First-principles data

Task: estimate the transition-state theory on HSE06-D3(BJ)//r2SCAN+rVV10 result for the reaction [C11H19O2]* + Mo(CO)6 → [C11H19O2]Mo(CO)5* + CO at a full inhibitor layer of 2,2,6,6-tetramethyl-3,5-heptanedione (enol) (bound by Hthd + OH* → C11H19O2* + H2O; 1.4 per nm²), less one molecule per cell, on amorphous SiO₂ with 4.1 OH/nm² (1.45 nm² cell, gas at 10 Pa) (remark: not checked against measurements; from a constrained structure, not a true saddle; one patch of a glass that a learned potential made; the slab has a lower form; with estimated vibrations).
Answer: log k (base 10, k in s⁻¹) for the surface reaction from the adsorbed state at 250 °C -15.7